Computed values

At the r²SCAN level, Cd4SSe2Te (Pm) shows an electron effective mass of 0.11 m_e. According to PBE+rVV10L+U, AgCuCr2O4 (C2/m) (remark: doubtful) has an electron effective mass of 0.74 m_e. According to PBEsol, La2Cl3Br3 (Pm) (remark: doubtful) has an electron effective mass of 4.03 m_e. According to PBE, LaPb2NbO6 (Pmm2) has an electron effective mass of 0.41 m_e. At the r²SCAN level, ZnCd2WN4 (Pc) (+1.5% (001) biaxial strain, out-of-plane dimension fixed) shows an electron effective mass of 0.76 m_e. At the WC level, BaSrF4 (P4/nmm) shows an electron effective mass of 0.51 m_e. At the PBE level, HfSnS4 (P3m1) ((0001) biaxial strain, ε = -2%) shows an electron effective mass of 0.49 m_e. According to rVV10, AlBN2 (P-6m2) has an electron effective mass of 0.84 m_e. According to r²SCAN, AlNbO4 (P21/c) (at 3 GPa) (remark: doubtful) has an electron effective mass of 1.13 m_e. At the PBE level, BaPbHf2O6 (P4/mmm) shows an electron effective mass of 0.82 m_e. At the GLLB-SC level, Ga2AlAs3 (P3m1) (+2.4% (0001) biaxial strain, out-of-plane dimension fixed) shows an electron effective mass of 0.06 m_e. At the WC level, Sr2PbZrO6 (P4/mmm) shows an electron effective mass of 0.23 m_e. According to LDA, α-quartz-type GaAsO4 (+3% (11-20) biaxial strain, out-of-plane dimension fixed) has an electron effective mass of 0.47 m_e. At the PBE+D3(BJ) level, Sn3ZnO4 (P4mm) shows an electron effective mass of 0.48 m_e. According to PBE+D3(BJ), W2MoS4Se2 (P3m1) (remark: doubtful) has an electron effective mass of 0.56 m_e. At the PBEsol level, Pb2HfZrO6 (P4mm) ((100) biaxial strain, ε = +1%) shows an electron effective mass of 0.33 m_e. At the mBJ level, TaSbO5 (Cmcm) shows an electron effective mass of 0.48 m_e. According to PBE+D3(BJ), WMoS4 (P-6m2) (at 1.5 GPa) has an electron effective mass of 0.52 m_e. At the PBEsol level, sulvanite-type Cu3TaSe4 (P-43m) (+1.6% uniaxial strain along [111]) shows an electron effective mass of 1.07 m_e. According to revPBE, BaAg2SnS4 (I222) (+4.5% shear deformation between [100] and [010]) has an electron effective mass of 0.35 m_e. At the rSCAN level, LaAlO3 (P3m1) shows an electron effective mass of 0.41 m_e. According to PBE, MgZn5O6 (P3m1) ((0001) biaxial strain, ε = -1%) has an electron effective mass of 0.18 m_e. According to PBEsol, TaNbO5 (Pmc21) (-3% uniaxial strain along [100]) has an electron effective mass of 0.63 m_e. At the PBEsol level, LiCO2 (P21/c) (remark: doubtful) shows an electron effective mass of 2.60 m_e. According to LDA, In4Se3S (P3m1) (remark: doubtful: the gap is so narrow that the bands may be inverted) has an electron effective mass of 0.05 m_e. At the r2SCAN+rVV10 level, rock-salt CsF (Fm-3m) (at 4 GPa) shows an electron effective mass of 0.54 m_e. At the PBEsol level, Mo4SeTe7 (P3m1) (uniaxially strained by +1% along [1-100], zero transverse strain) shows an electron effective mass of 0.78 m_e. According to PBEsol, MgCdZn2O4 (P3m1) ((11-20) biaxial strain, ε = +2%) has an electron effective mass of 0.15 m_e. At the rev-vdW-DF2 level, LiBS2 (P3m1) (uniaxially strained by +2% along [0001], zero transverse strain) shows an electron effective mass of 0.40 m_e. At the PBE level, K5LiS6 (Amm2) shows an electron effective mass of 0.56 m_e. According to PBE, MgLa2TiO6 (P4/mmm) (remark: doubtful) has an electron effective mass of 0.66 m_e. At the PBEsol level, Sn2Si3C5 (R3m) shows an electron effective mass of 0.33 m_e.